Simulation summary

Crystal & Space group & Case & Theory & Remark & Result \\
\hline
LaH$_2$I & R$\bar{3}$m, No. 166 & - & r2SCAN+D3(BJ) & - & hole effective mass (harmonic mean over directions) 1.483 m_e \\
Sb4Te3 & R-3m & Mn substituting for Sb (6-fold site), 1 in 28 & CAM-B3LYP & doubtful & calculated largest energy gap near the Fermi level 1.367 eV; calculated HOMO-LUMO energy gap ΔE$_{HL}$ 1.367 eV \\
CsTlF$_2$ & C2/m, No. 12 & (001) surface plane, 5.4 Å thick film & HSE06 & - & calculated VBM–CBM gap 4.76 eV \\
La3Bi2Te & Immm & - & GGA-PBEsol & without LO-TO splitting & highest Γ-point phonon frequency 135 cm⁻¹ \\
Ag$_3$Cu & R$\bar{3}$m, No. 166 & (10$\bar{1}$0) surface plane, 8.1 Å thick film & vdW-DF3-opt2 & - & N(E) within ~0.2 eV of E$_F$ 0.309 states/eV per atom \\
Mg2Ir5ZnB2 & P4/mbm & neutral Ir_Zn center, 40-atom cell & HSE06 & - & N(E) within ~0.4 eV of E$_F$ 0.264 states/eV per atom \\
BaAuAl$_6$ & P4/mmm, No. 123 & Sn$_{Al}$ defect (5-fold site), substituted fraction x = 1/24 & MS1 & - & N(E) within ~0.4 eV of E$_F$ 0.256 states/eV per atom \\
K$_2$AgSb & Cmcm, No. 63 & Cd$_{Ag}$ defect, substituted fraction x = 1/8 & LDA & - & calculated largest energy gap near the Fermi level 0.938 eV; calculated HOMO-LUMO energy gap ΔE$_{HL}$ 0.000 eV \\